According to BEEF-vdW on rev-vdW-DF2 geometries, an ordered monolayer of the amine C18H39N (R-NH2 → RNH2*, R = octadecyl) on bare rutile SnO2(110) (remark: not checked against measurements; sensitive to the slab's thickness; a small difference, which magnifies errors; at one density or more, not every molecule is bonded to the surface) has a reaction energy per additional molecule as coverage goes from 3.11 to 4.66 nm⁻² (negative if favourable) of -1.0 eV.
According to optB88-vdW on rev-vdW-DF2 geometries, an ordered monolayer of the phosphonic acid C6H2F5O3P (R-PO(OH)2 → RPO3H* + ½ H2, R = pentafluorophenyl) on bare NiAl(110) (remark: not checked against measurements; a small difference, which magnifies errors) has a reaction energy per additional molecule as coverage goes from 2.89 to 3.46 nm⁻² (negative if favourable) of -2.8 eV and a reaction energy per additional molecule as coverage goes from 3.46 to 4.33 nm⁻² (negative if favourable) of -2.8 eV.